Simulation summary

Ta(N(CH3)2)5 + H → Ta(CH3NCH2)(N(CH3)2)4 + H2 (gas-phase abstraction) / PBE0-D3(BJ)//ωB97X-D3(BJ) (remark: the same calculation in ωB97M-V missed its lab check on transition metals' reaction enthalpies) / enthalpy of reaction at 298 K -65.6 kJ mol⁻¹